DFT results

formula, symmetry, case, functional, remark, result
Pd₂CoNiGe₂Si₂, Pm, "m/n superlattice, m = 2, n = 2", DFT (PBEsol), -, formation energy -0.46 eV/atom
molybdenum sulfide (MoS₂), -, "sheet, parallel-stacked bilayer, S on top of S", r2SCAN+rVV10, -, IP 5.90 eV
PdNiGeSi, Pm, -, MACE-MPA-0 (machine-learned potential), -, bulk modulus 137 GPa
NbMoSe2S2, P-6m2, 4 + 4 superlattice, PBE+D3(BJ), -, formation energy -0.90 eV/atom
Pb₄MnFeSe₄Te₂, P3m1, "m/n superlattice, m = 1, n = 1", PET-OMat-S (machine-learned potential), -, bulk modulus 46 GPa
WTe2, -, sheet, MACE-MPA-0 (machine-learned potential), doubtful: it includes the strain energy of another functional's geometry, formation energy -0.12 eV/atom
Mo6AlIr, Pm-3, 1 + 1 superlattice, DFT (PBE), -, formation energy -0.17 eV/atom
zirconium titanium germanide (ZrTiGe₂), Amm2, -, rev-vdW-DF2, -, N(E) within ~0.4 eV of EF 0.533 states/eV per atom